Computed values

Crystal	Symmetry	Theory	Undoped Seebeck coefficient with scattering by density of states (900 K) [μV/K]
MgScRhO4	Imma, orthorhombic	r2SCAN + SOC	-671